Simulation summary

dissociation of MoF$_3$* into MoF$_2$* and F* on Si-terminated hexagonal MoSi$_2$(10$\bar{1}$1); harmonic transition-state theory on RPBE//rev-vdW-DF2 (remark: the surface itself rearranges; a bond is so stretched that an adsorbate may be little more than its pieces; the saddle has no imaginary mode on a rigid slab; the barrier may be too low, as DFT didn't follow the whole path; the barrier may be far too high, as the path may not begin at the reactant's lowest pose; the path may not begin at the reactant's pose); log10(k$_f$/s⁻¹) at 200 °C: 5.7; log10(k$_f$/s⁻¹) at 300 °C: 6.9; log10(k$_f$/s⁻¹) at 400 °C: 7.7
amorphous InGaZnO4 with 6.9 OH per nm², N atom (bonded to 2 C and Zr; accepting an H bond from O) of intact adsorbed ZrCp(NMe2)3, coverage 0.86 per nm²; r2SCAN+rVV10 (remark: one small patch, and a learned potential made the glass; the surface is metastable, as it has a lower form; at best metastable, as a reacted form is lower); N–C bond length: 1.46 Å; N–Zr bond length: 2.14 Å; acceptor···H separation in the H bond accepted from O–H: 2.10 Å; vertical offset Δz from the highest non-H atom of the pre-adsorption surface: 0.2 Å
Mo(110)-(2×1) with 0.5 ML of O in threefold hollow sites, W atom (bonded to 6 C) of intact adsorbed W(CO)6, surface concentration Γ = 0.89 nm⁻²; r2SCAN+rVV10 (remark: at best metastable, as a reacted form is lower); smallest bonded W–C distance: 1.97 Å; maximum W–C bond length: 2.24 Å; vertical offset Δz from the highest non-H atom of the pre-adsorption surface: 2.3 Å
non-crystalline Ga-Zn oxide of metal composition Ga:Zn = 5:1, O atom (bonded to 2 Ga and 1 Zn; 2.65 Å from the defect) at an O vacancy holding two H (charge 0; as two H on metals; the missing O was bonded to 3 Ga; nearest metals Ga at 1.6 Å, Ga at 2.0 Å, Ga at 2.1 Å, Ga at 3.5 Å and Ga at 3.5 Å); LAK on r2SCAN geometries (remark: such values missed their lab check; a learned potential made the glass); ¹⁷O quadrupole coupling constant (C_Q): 4.98 MHz
aqueous half-reaction [Ir(OH)4(H2O)2] + e⁻ ⇌ [Ir(OH)4(H2O)2]⁻; ωB97M-V/C-PCM//B3LYP-D4 with no outer waters and a literature proton hydration energy (remark: the same calculation in ωB97M-V/SMD missed its lab check); E° vs SHE: 0.02 V
NbSi$_2$(10$\bar{1}$2) surface [P6$_4$22], outer planes as cut: Nb/Nb/Si/Si at depths of 0.0/0.4/0.5/0.8 Å; optB88-vdW//rev-vdW-DF2 (remark: not checked against measurements); surface energy (at mid-range chemical potentials): 2.68 J m⁻²
amorphous multicomponent oxide with In, Ga and Zn cations in a mole ratio of 2:1:3, O atom (neighbours Ga at 1.89 Å (which has 5 O), Zn at 1.96 Å (4 O), Zn at 2.02 Å (4 O)), undefected host, quenched structure no. 1; HSE06 ΔSCF on r2SCAN geometries (remark: not checked against measurements; a learned potential made the glass); core-electron binding energy shift ΔCEBE of O 1s from the O mean in the defect-free film: 0.16 eV
Si0.5Ge0.5(100)-(2×1), with one Cl on each dimer atom, etch step (*Ge)2(*SiCl)GeCl + HCl(g) → (*Ge)(*SiCl)GeCl2 + *GeH (HCl breaking the Ge-Ge back bond), at the Ge that starts bonded to Cl at 2.16, Ge at 2.44, Ge at 2.45 and Si at 2.47 Å, whose 2.45 Å bond breaks, 1.22 nm² cell; r2SCAN+rVV10 (remark: one random arrangement of the alloy); Ge-Cl distance at the transition state (a bond that the reaction forms): 2.48 Å; Ge-H distance at the transition state (a bond that the reaction forms): 2.00 Å; chlorine–hydrogen separation in the transition state for the bond that breaks: 1.42 Å; TS bond distance of the Ge–Ge bond cleaved in the reaction: 2.96 Å; lower limit on the imaginary-mode frequency ν$_i$ at the saddle point: 373 cm⁻¹
Ca7Tl3N2 [Cmmm], r2SCAN structure, axes c < a < b; r2SCAN + Boltzmann transport with a constant mean free path (remark: not checked against measurements); three-axis average of the transverse orbital MR at a field-mean free path product of 100 T nm: 2.9 %; three-axis average of the transverse orbital MR at a field-mean free path product of 1000 T nm: 49 %; ordinary (orbital) longitudinal magnetoresistance averaged over three axes at a field–mean-free-path product of 100 T nm: 0.76 %; ordinary (orbital) longitudinal magnetoresistance averaged over three axes at a field–mean-free-path product of 1000 T nm: 7.4 %
Y$_5$Si$_3$H [P6$_3$/mcm], at the r2SCAN equilibrium geometry; r²SCAN (remark: a lower, magnetic state may exist); specific Sharvin conductance, (0001) plane: 0.299 ×10¹⁵ S/m²; specific Sharvin conductance, (10$\bar{1}$0) plane: 0.194 ×10¹⁵ S/m²; specific Sharvin conductance, (11$\bar{2}$0) plane: 0.195 ×10¹⁵ S/m²; specific Sharvin conductance, (10$\bar{1}$1) plane: 0.265 ×10¹⁵ S/m²
W in place of one Si atom 6.1 Å below the Si-terminated CoSi2(111) surface; BEEF-vdW on rescaled rev-vdW-DF2 geometries (remark: the same calculation in rev-vdW-DF2 missed its lab check on pure metals; the thin clean slab is slightly more stable with its upper planes slid); substitution energy of W for Si relative to bulk W and bulk Si: 0.90 eV
BH$_2$OC(CH$_3$)(CHC(CH$_3$)(O))* → BHOC(CH$_3$)(CHC(CH$_3$)(O))* + H* on Ni(111); RPBE//rev-vdW-DF2; TS energy vs. gas-phase reactant: 0.75 eV
(110) face of zinc-blende ZnS covered with one H$_2$S per outermost zinc atom, with one in three molecules dissociated into SH and H, band of the bend of SH bonded to three Zn (mixed with the rock of SH2 bonded to Zn; bend of SH bonded to Zn; 5 modes per cell), computational cell 1.2 nm² in area; PBEsol (remark: not checked against measurements); infrared intensity I$_⊥$ (per cell, field perpendicular to the surface plane): 1.6 km/mol
beta-Ga$_2$O$_3$ [C2/m], carbon replacing oxygen, O site with 3 Ga ligands, mean bond length 1.87 Å, net spin moment 1 μB when the charge is +1 and 0 μB when it is 0; r²SCAN (remark: one charge is never the lowest (negative U); the host also self-traps holes; such barriers missed their lab check, and real ones can be far lower); classical hole-capture energy barrier from the crossing of the configuration-coordinate curves, initial charge 0: 0.00 eV; Marcus activation energy for hole capture by the defect in charge state 0: 0.00 eV
amorphous In-Zn oxide (In:Zn = 1:3), O atom (bonded to 1 In and 3 Zn; 3.33 Å from the defect) at interstitial H (charge +1; as a hydroxyl; nearest metals Zn at 2.4 Å, Zn at 2.4 Å, Zn at 2.5 Å, Zn at 2.9 Å and Zn at 2.9 Å); r²SCAN (remark: not checked against measurements; a learned potential made the glass; without the cell's charged background, about 0.2 eV higher per unit of positive charge; with the core hole its sign may differ); initial-state O 1s binding energy relative to the average for oxygen in the defect-free film: 0.04 eV; O 1s BE shift (initial state only, same atom, defective minus pristine): 0.07 eV
clean NiAl(110) surface, surface Al atom (bonded to 8 Ni and 6 Al; 2.1 Å below the surface's top heavy atom; one of 8 alike); PBEsol ΔSCF on r2SCAN+rVV10 geometries (remark: its lab check passed, but had no case like this); ΔBE(Al 2p3/2) vs. the substrate peak: -0.15 eV
polar orthorhombic (Pca21) ZrO2 with Ce on 12.5% of the cation sites, (001) film at +2% biaxial strain, one quasi-random Zr28Ce4O64 cell, single domain, axis 1 the long one and 3 along the polarization as counted from fluorite; r²SCAN (remark: not checked against measurements); elastic constant C$_{11}$: 187 GPa; elastic constant C$_{22}$: 341 GPa; elastic constant C$_{33}$: 334 GPa; elastic constant C$_{23}$: 110 GPa; elastic constant C$_{13}$: 57 GPa; elastic constant C$_{12}$: 55 GPa
gaseous TaO⁻, triplet, anion of: tantalum monoxide; B2GP-PLYP-D3(BJ)//ωB97X-D3(BJ) (remark: the singlet is spin-contaminated, so the true gap is probably about twice this; spin-contaminated); singlet energy relative to the triplet (without ZPE): 0.20 eV
amorphous Al$_2$O$_3$ film surface with an areal OH density of 7.2/nm², reaction O-H* + Ru(EtCp)2 → O-Ru(EtCp)* + EtCpH (Ru(EtCp)2 = bis(ethylcyclopentadienyl)ruthenium) at a full inhibitor layer of butylphosphonic acid (bound by BuPO3H2 + OH* → PC4H10O3* + H2O; 5.4 per nm²), surface cell area 1.11 nm², p = 10 Pa; transition-state theory on r2SCAN+rVV10 (remark: not checked against measurements; from a constrained structure, not a true saddle; one patch of a glass that a learned potential made; the final products' energy is unknown; the reference layer relaxed to a lower form; the slab has a lower form; with estimated vibrations); log10 of the net rate per site in s⁻¹ at 150 °C, ignoring competing reactions: -140.8; log10 of the net rate per site in s⁻¹ at 250 °C, ignoring competing reactions: -114.3; log10 of the net rate per site in s⁻¹ at 350 °C, ignoring competing reactions: -96.4
clean TiN(100) surface, reaction Hf(OiPr)4 → C12H27HfO4* + H* (by C-H scission, with the H going to the surface's N; Hf(OiPr)4 = tetraisopropoxohafnium), 1.78 nm² of surface per supercell; rev-vdW-DF2//r2SCAN+rVV10 (remark: r2SCAN+rVV10 missed its lab check on barriers); ΔE‡ (from the adsorbed state): 1.29 eV; energy of the transition state with respect to the separated reactants: -2.11 eV
wurtzite GaN with Dy on 16.7% of the cation sites, stress-free, one quasi-random Ga40Dy8N48 cell, uniform polarization reversal through the layered hexagonal structure; LDA (remark: not checked against measurements); ΔE$_{sw}$ (switching barrier): 351.7 meV per formula unit; energy offset of the reversed-polarization state from the starting state, without dopant migration: 3.1 meV per formula unit; c-axis spontaneous polarization, half the polarization change on switching: 123.4 μC cm⁻²
WSi$_2$ [I4/mmm], jump of one matrix tungsten atom into an adjacent vacant tungsten site, hop length 3.21 Å, hop vector (0, -1, 0) in units of the lattice vectors a, b, c; PBEsol (remark: not checked against measurements); forward hop barrier: 6.93 eV
NiB [Cmcm]; rev-vdW-DF2 (remark: not checked against measurements); heat of formation: -0.24 eV per atom; vs measured: formation enthalpy = -46.4 kJ/mol (orthorhombic, 298 K)
Si [Fd-3m], B on Si's site at the Frank partial of interstitial type, Burgers vector 1/3⟨111⟩, line along ⟨110⟩, fault plane (111), core structure: 5/7 ring, with every atom fourfold, one defect per 15.4 Å of line; HSE06 on r2SCAN geometries (remark: the same calculation in r2SCAN missed its lab check; may be wrong, to judge by measurements); defect–dislocation binding energy for q = -1, positive for attraction: 0.71 eV
reaction Rh(CH3NC(CH2)NCH3)* → Rh* + CH3NC(CH2)NCH3* on Si-terminated MnP-type RhSi(011) (axes b < a < c); harmonic transition-state theory on rev-vdW-DF2 (remark: this method missed its lab check on barriers; no saddle was found on the path); log10(k$_f$/s⁻¹) at 200 °C: 2.1; log10(k$_f$/s⁻¹) at 300 °C: 4.3; log10(k$_f$/s⁻¹) at 400 °C: 5.9; log10(k$_{rev}$/s⁻¹) at 300 °C, per site at unit coverages: 9.9
dissociative electron attachment to gas-phase V(SiH$_3$)Cl$_3$ forming SiH$_3$⁻ and VCl$_3$; B2GP-PLYP-D3(BJ)//ωB97X-D3(BJ) (remark: not checked against measurements; spin-contaminated); thermodynamic threshold energy at 0 K: 0.08 eV
am-HfO$_2$ with a surface OH concentration of 6.7 per nm², C atom (bonded to 2 O and C) of intact adsorbed acetic acid, surface concentration Γ = 0.84 nm⁻²; r2SCAN+rVV10 (remark: one small patch, and a learned potential made the glass); smallest bonded C–O distance: 1.24 Å; maximum C–O bond length: 1.30 Å; C–C bond length: 1.49 Å; vertical offset Δz from the highest non-H atom of the pre-adsorption surface: -0.9 Å
isolated neutral He–Hf atom pair, different orbitals for different spins, lowest state found; scalar-relativistic r2SCAN; number of unpaired electrons (n$_α$ − n$_β$) at r = 0.1 Å: 6; number of unpaired electrons (n$_α$ − n$_β$) at r = 0.125 Å: 6; number of unpaired electrons (n$_α$ − n$_β$) at r = 0.15 Å: 6; number of unpaired electrons (n$_α$ − n$_β$) at r = 0.2 Å: 6; number of unpaired electrons (n$_α$ − n$_β$) at r = 0.25 Å: 4; number of unpaired electrons (n$_α$ − n$_β$) at r = 0.3 Å: 4
adsorbate-free Ru(0001), band of the antisymmetric C-H stretch of CH3 bonded to O (2 modes per cell) at the reacting site before the step OMe* + H* → MeOH (earlier: MeOH dissociates at a bond to H), computational cell 1.0 nm² in area; PBEsol (remark: such values missed their lab check in r2SCAN+rVV10); harmonic band position averaged over modes with intensities as weights: 3030 cm⁻¹
a vacancy of Ga paired with O in place of N at the 180° domain wall on (10-10) in wurtzite GaN, the zigzag inversion boundary IDB*, charge -2, defect at (0.333, 0.667, 0) and (0.333, 0.667, -0.5) of the non-polar parent's cell, one defect per 99 Å² of wall, wall moving held flat; r2SCAN on r2SCAN+rVV10 geometries (remark: not checked against measurements); domain-wall motion barrier without the defect, for the same wall area: 3.418 eV
alpha-quartz SiO$_2$, iridium replacing silicon, net spin moment: 2 μB for charge -1, 1 μB for charge -2; HSE06 (remark: from an extrapolated curve; such barriers missed their lab check, and real ones can be far lower); ΔE$_b$ for electron capture, q = -1 (classical, from potential energy curves along the configuration coordinate): 0.01 eV
bilayer H-MoTe$_2$ at 0° twist with one layer sliding from the AbA BcB to the AbA CaC configuration, biaxially strained by -2%, stacking written from the bottom layer up, anion sites capitalized; r2SCAN+rVV10 (remark: not checked against measurements); FK-model line energy of a shear stacking boundary: 0.855 eV/nm; Frenkel-Kontorova tensile soliton energy: 1.362 eV/nm; tensile domain-wall width w from the Frenkel-Kontorova (FK) model: 6.45 nm